First-principles data

Si3N4/Al0.25Ga0.75N (polar faces), N dangling bond (backed by two Ga and one Al) (charge -1; 0.7 Å into the Al0.25Ga0.75N from the interface at the N face (000-1) of Al0.25Ga0.75N; nearest its centre are N at 0.0 Å, Si at 1.9 Å and Al at 1.9 Å) in a stack by PBEsol on HSE06 geometries (remark: atoms' shifts narrowly missed their lab check; one small model of the interface; the defect has rebonded away from its first site) → initial-state N 1s binding-energy shift caused by the defect (one atom 3.1 Å from the defect's centre) -0.15 eV, initial-state N 1s binding-energy shift caused by the defect (one atom 3.2 Å from the defect's centre, the 3rd highest in value of 3 sorts there) -0.54 eV, initial-state N 1s binding-energy shift caused by the defect (mean over 2 atoms 3.2 Å from the defect's centre, the 2nd highest in value of 3 sorts there) -0.37 eV, initial-state N 1s binding-energy shift caused by the defect (mean over 2 atoms 3.2 Å from the defect's centre, the highest in value of 3 sorts there) -0.21 eV, initial-state Ga 2p binding-energy shift caused by the defect (one atom 3.3 Å from the defect's centre) -0.25 eV
Si3N4 on the polar faces of GaN, N dangling bond (backed by two Si and one Ga) (charge +1; 1.4 Å into the amorphous Si3N4 from the interface at the Ga face (0001) of GaN; nearest its centre are N at 0.0 Å, N at 1.5 Å and Si at 1.9 Å) in a stack by PBEsol on HSE06 geometries (remark: atoms' shifts narrowly missed their lab check; one small model of the interface) → initial-state N 1s binding-energy shift caused by the defect (one atom 2.8 Å from the defect's centre, the lower in value of 2 sorts there) 0.43 eV, initial-state N 1s binding-energy shift caused by the defect (one atom 2.8 Å from the defect's centre, the higher in value of 2 sorts there) 0.68 eV, initial-state N 1s binding-energy shift caused by the defect (mean over 2 atoms 2.9 Å from the defect's centre, the 3rd highest in value of 3 sorts there) 0.29 eV, initial-state N 1s binding-energy shift caused by the defect (one atom 2.9 Å from the defect's centre, the 2nd highest in value of 3 sorts there) 0.34 eV, initial-state N 1s binding-energy shift caused by the defect (one atom 2.9 Å from the defect's centre, the highest in value of 3 sorts there) 0.44 eV, initial-state Si 2p binding-energy shift caused by the defect (one atom 3.1 Å from the defect's centre) 1.16 eV
Si3N4/Si(001), N vacancy (charge -1; 3.2 Å into the amorphous Si3N4 from the interface; nearest its centre are Si at 0.8 Å, Si at 1.7 Å and Si at 2.3 Å) in a stack by PBEsol on HSE06 geometries (remark: atoms' shifts narrowly missed their lab check; one small model of the interface) → initial-state N 1s binding-energy shift caused by the defect (one atom 3.1 Å from the defect's centre, the lower in value of 2 sorts there) -0.40 eV, initial-state N 1s binding-energy shift caused by the defect (one atom 3.1 Å from the defect's centre, the higher in value of 2 sorts there) -0.24 eV, initial-state Si 2p binding-energy shift caused by the defect (one atom 3.2 Å from the defect's centre) -0.43 eV, initial-state N 1s binding-energy shift caused by the defect (one atom 3.2 Å from the defect's centre) -0.36 eV, initial-state N 1s binding-energy shift caused by the defect (one atom 3.4 Å from the defect's centre) -0.58 eV